| crystal | system | method | remark | gallium-71 quadrupolar coupling C_Q [MHz] | electric field gradient asymmetry parameter |
|---|---|---|---|---|---|
| melt-quenched amorphous InGaZnO$_{4}$ (quench rate 270 K/ps) | Ga atom (neighbours O at 1.82, 1.83, 1.87 and 1.89 Å; nearest metal In at 3.01 Å; 2.6 Å from the defect) at interstitial H (charge +1; as a hydroxyl; nearest metals Zn at 2.4 Å, Zn at 2.5 Å, Zn at 2.6 Å, Ga at 2.6 Å and In at 2.6 Å) | DFT-r2SCAN | such values missed their lab check; a learned potential made the glass | -18.3 | 0.78 |